DFT results

compound, space group, system, functional, remark, EA [eV]
SnPb4SSe4, I4/m, "(100) slab, t_film = 19.1 Å", DFT (LDA), -, 4.12
ordered Sc0.5In0.5N, P3m1, "(11-20) slab, t_film = 8.9 Å", r2SCAN+D3(BJ)-ATM, -, 3.27
In4SeS3, -, sheet, DFT (LDA), doubtful, 4.83
Zn6Se5Te, P31m, "(10-10) slab, t_film = 18.1 Å", DFT (LDA), -, 4.39
ordered CdS0.6Se0.4, Imm2, "(100) slab, t_film = 8.4 Å", r2SCAN+D4, -, 4.15
Al2InP2As, I-4m2, "(100) slab, t_film = 8.0 Å", BEEF-vdW, -, 4.26
Bi4Sb2SeTe8, -, free-standing 2D crystal, r2SCAN+D3(BJ)-ATM, -, 4.41
Zn2CdSeTe2, I-4m2, "(100) slab, t_film = 4.3 Å", hybrid DFT (HSE06), -, 3.13
Zr3TiSe8, R-3m, "sheet, 2 layers", HSE06+D3, -, 5.25
ZnCa2O3, Immm, "(001) slab, t_film = 14.5 Å", vdW-DF3-opt2, -, 2.07
CoAsS, Pca21, "(010) surface, 5.5 Å film", DFT (r2SCAN), -, 4.65
ZnInScSe3, P2_1/m, "(001) slab, t_film = 9.7 Å", WC, -, 3.88